Simulation summary

diamond cubic Si in Fd-3m, Sb on Si's site next to a vacancy of Si, charge 0, spin 1/2, about Cs symmetry, nucleus: Si with 4 Si at 2.34 to 2.38 Å, 5.92 Å from the atom with the most spin, mean of 2 alike; r2SCAN on HSE06 geometries (remark: the ground state is unsure; the isotropic part lacks core polarization); isotropic ²⁹Si hyperfine parameter A_iso -14.3 MHz; anisotropic part b of the silicon-29 hyperfine interaction (where A∥ = a + 2b) -2.87 MHz